{"compound": "V₃Mn₄Si", "space_group": "R3̄m", "method": "r2SCAN meta-GGA", "remark": "doubtful: it includes the strain energy of another functional's geometry", "formation enthalpy [eV atom⁻¹]": -0.3}
{"compound": "Hf2RuPdP2", "space_group": "I-42d", "method": "r2SCAN meta-GGA", "formation enthalpy [eV atom⁻¹]": -0.9}